| compound | case | theory | remark | result |
|---|---|---|---|---|
| bare Pt(111) | one impact of a neutral 6.8 eV Xe atom, incident at 30° from the normal, on a line that passes 0.85 Å from Pt at the top and 1.93 Å from Pt at the top, slab at 0 K, depths below the host's highest atom, negative above it | r²SCAN molecular dynamics | one trajectory, not a mean | depth of the projectile at t = 160.5 fs -1.97 Å; depth of the projectile at t = 196.5 fs -2.52 Å; depth of the projectile at t = 232.5 fs -3.10 Å; depth of the projectile at t = 268.5 fs -3.68 Å; depth of the projectile at t = 304.5 fs -4.25 Å |
| free sheet of graphene | one impact of a neutral 35 eV Ar atom, incident along the normal, on a line that passes 1.10 Å from C at the top and 1.11 Å from C at the top, slab at 0 K, depths below the host's highest atom, negative above it | r²SCAN molecular dynamics | one trajectory, not a mean | depth of the projectile at t = 62.1 fs -0.95 Å; depth of the projectile at t = 86.9 fs -1.55 Å; depth of the projectile at t = 110.3 fs -2.15 Å |
| bare W(100) slab | one impact of a neutral 15 eV He atom, incident along the normal, on a line that passes 1.65 Å from W at the top and 1.80 Å from W at the top, slab at 0 K, depths below the host's highest atom, negative above it | r²SCAN molecular dynamics | one trajectory, not a mean | depth of the projectile at t = 16.2 fs 0.47 Å; depth of the projectile at t = 18.8 fs 0.26 Å; depth of the projectile at t = 25.7 fs -0.97 Å; depth of the projectile at t = 28.4 fs -1.60 Å; depth of the projectile at t = 31.1 fs -2.23 Å; depth of the projectile at t = 36.2 fs -3.48 Å |
| clean (100) surface of silicon with buckled dimers in a p(2×2) arrangement | one impact of a neutral 50 eV Ar atom, incident at 55° from the normal, on a line that passes 0.80 Å from Si at the top and 1.31 Å from Si 1.4 Å below the top, slab at 0 K, depths below the host's highest atom, negative above it | r²SCAN molecular dynamics | one trajectory, not a mean | depth of the projectile at t = 0.8 fs -2.63 Å; depth of the projectile at t = 5 fs -2.25 Å; depth of the projectile at t = 9.2 fs -1.88 Å; depth of the projectile at t = 13.5 fs -1.51 Å; depth of the projectile at t = 18 fs -1.17 Å; depth of the projectile at t = 19 fs -1.11 Å |
| clean m-HfO2(-111) | one impact of a neutral 25 eV He atom, incident along the normal, aimed at a point 0.1 Å from the highest Hf atom, on a line that passes 1.69 Å from O at the top and 0.10 Å from Hf 0.9 Å below the top, slab at 0 K, depths below the host's highest atom, negative above it | r²SCAN molecular dynamics | one trajectory, not a mean | depth of the projectile at t = 13.4 fs -1.28 Å; depth of the projectile at t = 15.4 fs -1.92 Å; depth of the projectile at t = 17.3 fs -2.56 Å |
| bare Cu(111) slab | one impact of a neutral 50 eV Ar atom, incident along the normal, aimed at a point 0.1 Å from the middle of the widest gap between the top atoms, on a line that passes 1.36 Å from Cu at the top and 1.47 Å from Cu at the top, slab at 0 K, depths below the host's highest atom, negative above it | r²SCAN molecular dynamics | one trajectory, not a mean | depth of the projectile at t = 0.8 fs -3.72 Å; depth of the projectile at t = 5 fs -3.07 Å; depth of the projectile at t = 9.2 fs -2.42 Å; depth of the projectile at t = 13.4 fs -1.77 Å; depth of the projectile at t = 17.8 fs -1.12 Å; depth of the projectile at t = 21.6 fs -0.62 Å |
| rearranged form of amorphous Si3N4 with NH2 and NH | one impact of a neutral 25 eV Ar atom, incident along the normal, on a line that passes 1.32 Å from N 3.1 Å below the top and 1.86 Å from N 2.8 Å below the top, slab at 0 K, depths below the host's highest atom, negative above it | r²SCAN molecular dynamics | one trajectory, not a mean; a learned potential made the glass | depth of the projectile at t = 1.2 fs -0.95 Å; depth of the projectile at t = 7.1 fs -0.30 Å; depth of the projectile at t = 13 fs 0.35 Å; depth of the projectile at t = 19 fs 1.00 Å; depth of the projectile at t = 25.2 fs 1.64 Å; depth of the projectile at t = 33.8 fs 2.34 Å |
| dimerized Si0.5Ge0.5(100) (2×1) with one Cl adsorbed on every dimer atom | one impact of a neutral 50 eV Ar atom, incident along the normal, aimed at a point 0.1 Å from the middle of the widest gap between the top atoms, on a line that passes 1.85 Å from Ge 1.2 Å below the top and 0.23 Å from Ge 2.5 Å below the top, slab at 0 K, at the moment of the greatest force on the projectile | r²SCAN molecular dynamics | the slab is thin for this impact; one trajectory, not a mean | projectile depth below the topmost host atom (negative if above) 1.34 Å |
| rearranged form of amorphous SiO2 with F | one impact of a neutral 35 eV Ar atom, incident along the normal, on a line that passes 0.56 Å from F 1.4 Å below the top and 0.92 Å from Si 2.3 Å below the top, slab at 0 K, depths below the host's highest atom, negative above it | r²SCAN molecular dynamics | one trajectory, not a mean; a learned potential made the glass | depth of the projectile at t = 1 fs -1.81 Å; depth of the projectile at t = 6 fs -1.16 Å; depth of the projectile at t = 11 fs -0.52 Å; depth of the projectile at t = 16.5 fs 0.12 Å; depth of the projectile at t = 17.8 fs 0.25 Å; depth of the projectile at t = 24.5 fs 0.72 Å |
| bare Ru(0001) slab | one impact of a neutral 25 eV Ar atom, incident along the normal, aimed at a point 0.1 Å from the highest Ru atom, on a line that passes 0.10 Å from Ru at the top and 1.48 Å from Ru 2.0 Å below the top, slab at 0 K, depths below the host's highest atom, negative above it | r²SCAN molecular dynamics | one trajectory, not a mean | depth of the projectile at t = 41.8 fs -1.85 Å; depth of the projectile at t = 53.3 fs -2.50 Å; depth of the projectile at t = 64.5 fs -3.14 Å; depth of the projectile at t = 75.5 fs -3.77 Å |
| MoS2 monolayer | one impact of a neutral 75 eV Ar atom, incident along the normal, aimed at a point 0.1 Å from the middle of the widest gap between the top atoms, on a line that passes 1.73 Å from S at the top and 1.87 Å from S at the top, slab at 0 K, depths below the host's highest atom, negative above it | r²SCAN molecular dynamics | one trajectory, not a mean | depth of the projectile at t = 0.7 fs -3.27 Å; depth of the projectile at t = 4.1 fs -2.62 Å; depth of the projectile at t = 7.5 fs -1.97 Å; depth of the projectile at t = 11 fs -1.32 Å; depth of the projectile at t = 14.6 fs -0.68 Å; depth of the projectile at t = 18.5 fs -0.03 Å |